Calculated properties

- bare monoclinic HfO2(001), ordered monolayer of the thiol C18H38S (R-SH → RS* + H*, R = octadecyl, H* on a surface anion): optB88-vdW on rev-vdW-DF2 geometries (remark: not checked against measurements; a small difference, which magnifies errors; at one density or more, includes a rearrangement of the surface) ΔE_rxn per additional molecule for a coverage change from 2.53 to 3.79 nm⁻² (exothermic if negative) -3.7 eV
- amorphous In-Ga-Zn oxide (In:Ga:Zn = 1:3:6), O atom (bonded to 1 In, 1 Ga and 2 Zn; 3.59 Å from the defect) at an O vacancy holding two H (charge 0; as two H on metals; the missing O was bonded to 1 In, 1 Ga and 2 Zn; nearest metals Ga at 1.8 Å, Zn at 1.8 Å, Zn at 2.5 Å, In at 2.9 Å and Zn at 3.5 Å): r2SCAN (remark: such values missed their lab check; a learned potential made the glass; includes a lasting rearrangement of the glass) electric quadrupole coupling constant C_Q of the O-17 nucleus 3.14 MHz, quadrupolar asymmetry 0.56
- Ga₂O₃ with an amorphous structure, O atom (neighbours Ga at 1.85 Å (which has 4 O), Ga at 1.89 Å (5 O), Ga at 2.04 Å (5 O); 2.37 Å from the defect) at an O vacancy (charge +2; the missing O was bonded to 3 Ga; nearest metals Ga at 2.1 Å, Ga at 2.1 Å, Ga at 2.3 Å, Ga at 2.7 Å and Ga at 3.1 Å): r2SCAN with a full core hole (remark: such values missed their lab check; a learned potential made the glass) shift in the O K-edge absorption threshold with respect to the same atom without the defect 0.27 eV, shift in the center of gravity of the O K-edge absorption relative to the same atom without the defect -0.04 eV
- amorphous In-Ga-Zn oxide (In:Ga:Zn = 1:4:1), O atom (bonded to 1 In and 2 Ga; 3.65 Å from the defect) at interstitial H (charge +1; as a hydroxyl; nearest metals Ga at 2.5 Å, In at 2.7 Å, Ga at 2.8 Å, In at 3.1 Å and Ga at 3.2 Å): r2SCAN (remark: such values missed their lab check; a learned potential made the glass) electric quadrupole coupling constant C_Q of the O-17 nucleus 2.51 MHz, quadrupolar asymmetry 0.86